Q: What does r2SCAN+U give for Sr2CoFeO6 (I4/mmm, #139)?
A: The volume-specific absorption cross-section σ_abs/V of a small sphere in H₂O (400–700 nm) is 24 μm²/μm³ and the volume-specific absorption cross-section σ_abs/V of a small sphere in H₂O (700–1350 nm) is 11 μm²/μm³.